Computed values

* tetragonal CaLiIn₅ [P4/mmm]: DFT (PBEsol) bulk modulus 40 GPa
* Cs2SnBr2Cl2I2 [Fmmm]: DFT-LDA mean electron mass 0.26 m_e
* orthorhombic SnC [Imm2], keeping the GeC lattice: DFT (r2SCAN) lowest optical phonon at the zone centre (negative if imaginary) -36.03 cm⁻¹
* cubic ZnGa₂ [Fm3̄m]: DFT (PBEsol) volume 17.8 Å³/atom